## amorphous oxide with a metal composition of In:Ga:Zn = 10:1:1, In atom (bonded to 4 O; to 5 O without the defect; 3.35 Å from the defect) at interstitial H (charge +1; as a hydroxyl; nearest metals In at 2.6 Å, In at 2.6 Å, Zn at 2.7 Å, In at 2.8 Å and In at 3.3 Å)
r2SCAN meta-GGA results
remark: not checked against measurements; a learned potential made the glass; without the cell's charged background, about 0.2 eV higher per unit of positive charge; with the core hole its sign may differ
initial-state contribution to the In 1s binding energy shift from the average over In atoms in the defect-free film: 0.35 eV
In 1s BE shift (initial state only, same atom, defective minus pristine): -0.30 eV